At the DFT-r2SCAN level, rhombohedral intermetallic ScPd2In2 in R-3m, no. 166 shows a states at the Fermi level per eV per atom of its element (Sc 3d) of 0.60, a states at the Fermi level per eV per atom of its element (Pd 4d) of 0.16, a states at the Fermi level per eV per atom of its element (In 5s) of 0.050 and a states at the Fermi level per eV per atom of its element (In 5p) of 0.23.
According to DFT-r2SCAN, MgPd6Ga in Cmmm has an electrons per atom (filled shells, Pd 4d) of 9.4, a band centre from the Fermi level (filled shells, Pd 4d) of -2.57 eV, an electrons per atom (filled shells, Ga 4s) of 1.2, a band centre from the Fermi level (filled shells, Ga 4s) of -6.68 eV, an electrons per atom (filled shells, Ga 4p) of 2.1 and a band centre from the Fermi level (filled shells, Ga 4p) of -3.71 eV.
At the DFT-r2SCAN level, RhIr3Al4 in I4/mmm shows an interband ε2 (0.5 eV) of 25, an interband ε2 (0.75 eV) of 27, an interband ε2 (1 eV) of 27, an interband ε2 (1.25 eV) of 24, an interband ε2 (1.5 eV) of 20 and an interband ε2 (2 eV) of 15.
At the DFT-r2SCAN level, orthorhombic intermetallic Sc2ZrGa4 in Immm, no. 71 shows a bulk modulus of 93 GPa.
According to DFT-r2SCAN, cubic intermetallic LaSc3Fe in Pm-3m, no. 221 has an absorption of a small sphere in water (400 to 700 nm) of 15 μm²/μm³ and an absorption of a small sphere in water (700 to 1350 nm) of 5.9 μm²/μm³.
According to DFT-r2SCAN, Mo2OsB2 in Pnnm has an interband ε2 (3 eV) of 18 and an interband ε2 (5 eV) of 15.
At the r2SCAN+U shifted to the HSE06 gap level, Sn3MoF9 in Cc shows a refractive index at long wavelengths of 1.72, an electronic permittivity of 2.94, a refractive index at 589 nm of 1.78, a birefringence at long wavelengths of 0.078, a birefringence at 589 nm of 0.119 and a Abbe number of 14.
At the DFT-r2SCAN level, monoclinic intermetallic La2Ir2Sn in C2/c, no. 15 shows a permittivity at 633 nm (ε1) of 4.8 and a permittivity at 633 nm (ε2) of 19.
According to DFT-r2SCAN, rhombohedral Si5O(PO4)6 in R-3, no. 148 has an electrons per atom (filled shells, Si 3p) of 1.0, a band centre from the valence band top (filled shells, Si 3p) of -6.73 eV, an electrons per atom (filled shells, P 3p) of 1.1, a band centre from the valence band top (filled shells, P 3p) of -5.91 eV, an electrons per atom (filled shells, O 2p) of 5.1 and a band centre from the valence band top (filled shells, O 2p) of -3.35 eV.
At the DFT-r2SCAN level, tetragonal strontium gold indium germanide Sr2Au3InGe4 in P-4m2, no. 115 shows a field gradient Vzz (Sr) of 3.06 ×10²¹ V/m², a field gradient's asymmetry (Sr) of 0.26, a quadrupole coupling size (Sr) of 22.6 MHz, a highest NQR line (Sr) of 3.74 MHz, a field gradient Vzz (In) of -8.47 ×10²¹ V/m² and a field gradient's asymmetry (In) of 0.00.
According to DFT-HSE06, trigonal silver manganese chloride Ag6Mn3Cl14 in P3, no. 143 has a sizes of the largest moments within atomic spheres (Mn) of 4.49 μB and a sizes of the largest moments within atomic spheres (Ag) of 0.16 μB.
At the r2SCAN+rVV10 level, cubic rubidium calcium cadmium bromide Rb4CaCd3Br12 in Im-3m, no. 229 shows a calculated band gap of 2.46 eV.